Q: What does r²SCAN give for tetragonal Ag6AuGa in P4/mmm, tetragonal?
A: The DOS at the Fermi level (SOC included) is 0.25 per eV per atom.

Task: estimate the r²SCAN result for ScMgPt in Cmcm.
Answer: DOS at the Fermi level (SOC included) 0.60 per eV per atom and E_coh with spin-orbit coupling 4.55 eV per atom

Q: What does r²SCAN give for tetragonal MnNi9Sn2 in P4/mmm, tetragonal?
A: The DOS at the Fermi level (SOC included) is 0.64 per eV per atom.

Task: estimate the r²SCAN result for MnPt3Zn4 in I4/mmm.
Answer: DOS at the Fermi level (SOC included) 0.33 per eV per atom and E_coh with spin-orbit coupling 3.55 eV per atom

Task: estimate the r2SCAN+rVV10 result for orthorhombic PTe3Y4 in Cmmm, orthorhombic.
Answer: DOS at the Fermi level (SOC included) 0.40 per eV per atom

Q: What does r²SCAN give for tetragonal Nb4PtTa5 in P4/mmm, tetragonal?
A: The DOS at the Fermi level (SOC included) is 1.05 per eV per atom and the E_coh with spin-orbit coupling is 6.96 eV per atom.

Task: estimate the r²SCAN result for hexagonal La5Sn3Sr in P63/mcm, hexagonal.
Answer: DOS at the Fermi level (SOC included) 0.55 per eV per atom

Task: estimate the r²SCAN result for La10In3Sb3 in P-62m.
Answer: DOS at the Fermi level (SOC included) 0.61 per eV per atom

Task: estimate the r²SCAN result for monoclinic Sn2SrZn3 in C2/m, monoclinic.
Answer: DOS at the Fermi level (SOC included) 0.27 per eV per atom

Task: estimate the r²SCAN result for Sr2Ag4ZnSn3 in P-4m2.
Answer: DOS at the Fermi level (SOC included) 0.44 per eV per atom

Q: What does r2SCAN+rVV10 give for AgSn2Te3 in Immm?
A: The DOS at the Fermi level (SOC included) is 0.34 per eV per atom.

Task: estimate the r²SCAN result for tetragonal HfIr2SrTi in I-4m2, tetragonal.
Answer: DOS at the Fermi level (SOC included) 0.71 per eV per atom

Q: What does r2SCAN+rVV10 give for cubic Br6RhTl2 in Fm-3m, cubic?
A: The DOS at the Fermi level (SOC included) is 0.76 per eV per atom.

Task: estimate the r²SCAN result for orthorhombic C2TaY in Pnma, orthorhombic.
Answer: DOS at the Fermi level (SOC included) 0.24 per eV per atom and E_coh with spin-orbit coupling 7.30 eV per atom

Task: estimate the r²SCAN result for monoclinic CoPt2Rh6 in C2/m, monoclinic.
Answer: DOS at the Fermi level (SOC included) 1.25 per eV per atom and E_coh with spin-orbit coupling 5.18 eV per atom

Task: estimate the r2SCAN+rVV10 result for rhombohedral K4S8ThY3 in R-3m, rhombohedral.
Answer: DOS at the Fermi level (SOC included) 0.29 per eV per atom